Compound	Space group	Case	Functional	Remark	Result
rhombohedral Sc2Hf2Ir3	R-3m, no. 166	-	r²SCAN+D3(BJ)-ATM+SOC	-	density of states within about 0.4 eV of the Fermi level 0.343 states/eV per atom
Ta3WSe8	Cm	neutral Se vacancy (site 4 of 8), 36-atom cell	HSE06+D3(BJ)	-	density of states within about 0.4 eV of the Fermi level 0.225 states/eV per atom
tetragonal Fe3Al	I4/mmm, no. 139	germanium replacing aluminum, 1 in every 8 substituted	HSE06	doubtful: the cells may be in different spin or electronic states, so their differences needn't come from the stated change	density of states within about 0.4 eV of the Fermi level 0.397 states/eV per atom; spin polarisation near the Fermi level -40.47 %; net spin moment of the cell 64.37 μB; largest spin moment on one atom 2.918 μB
Ir5Co9	P3m1	Mn substituting for Co (site 2 of 9), 3.7% Mn	r²SCAN	-	density of states within about 0.4 eV of the Fermi level 0.907 states/eV per atom; spin polarisation near the Fermi level -25.83 %; net spin moment of the cell 58.24 μB; largest spin moment on one atom 3.210 μB
tetragonal Cu4NiAgAl6	I4/mmm, no. 139	-	GGA-PBEsol	-	energy of formation -0.21 eV/atom
monoclinic KCNSe	P2_1/c, no. 14	-	GGA-PBEsol	-	energy of formation -0.29 eV/atom
triclinic InSb3S2Te4	P1, no. 1	sheet, 2-layer slab	HSE06+D3(BJ)	-	electron affinity 4.85 eV
tetragonal Zr4CoPd	P4/mcc, no. 124	neutral cobalt on the palladium site, 24 atoms per supercell	GGA-PBEsol	-	density of states within about 0.4 eV of the Fermi level 1.203 states/eV per atom
tetragonal Zr3NbAl12	P4mm, no. 99	zinc replacing aluminum (site 2 of 8), 1 in every 24 substituted	r²SCAN	-	density of states within about 0.4 eV of the Fermi level 0.273 states/eV per atom
SnAt2	-	indium replacing tin in a sheet, 1 in every 12 substituted	HSE06	-	computed widest gap near the Fermi level 0.767 eV; computed gap between filled and empty levels 0.685 eV; net spin moment of the cell 1 μB; largest spin moment on one atom 0.324 μB
full-Heusler FeCo2Ga	-	-	PBEsol+DMFT	-	largest lasting moment of a d shell in the paramagnet 2.581 μB; largest instantaneous moment of a d shell 2.787 μB
Au3In5Sn	Imm2	(010) surface, 13.9 Å film	GGA-PBEsol	-	surface energy 0.71 J/m2